Calculated properties

An isolated sheet of Hf₃ZrS₈ was studied in GLLB-SC, where its hole mass (harmonic mean over directions) equals 0.305 m_e.